Computed values

Cd5S2SeTe2 (R3m) by Stillinger-Weber (force field) => volume 29 Å³/atom
tetragonal AgCu2SbTe4 (I-42m, #121), at 4 GPa by DFT-r2SCAN => lattice constant a 6.082 Å, lattice constant c 11.94 Å, density 6.520 g/cm³, mean distance to the nearest neighbour 2.565 Å, shortest distance from Te to its first shell of neighbours 2.508 Å, longest distance from Te to its first shell of neighbours 2.768 Å
Sc2BiS4 (C2/m) by DFT-PBEsol => formation energy -1.4 eV/atom
monoclinic MgZnHgCl6 (Cm, #8) by HSE06+D3(BJ) => volume 23 Å³/atom
trigonal Hf2SnS6 (P-3m1, #164) by rVV10 => volume 23 Å³/atom
triclinic Hg4C4PN7 (P1, #1) by r2SCAN+rVV10 (remark: doubtful: the cell and its end members may not have kept one structure) => energy of mixing from HgCN2 and HgCP2 in the P21/c structure -40.82 meV/atom
tetragonal B5N2P2As (I-4m2, #119), -2% uniaxial strain along [001] by DFT-r2SCAN (remark: without LO-TO splitting) => highest zone-center phonon 950 cm-1
cubic TiAuGa (F-43m, #216) by DFT-r2SCAN => lowest optical phonon at the zone centre (negative if imaginary) 180.2 cm⁻¹, mean lattice thermal conductivity at 300 K 23.85 W/(m K), mean lattice thermal conductivity at 300 K with a single isotope of each element 24.06 W/(m K)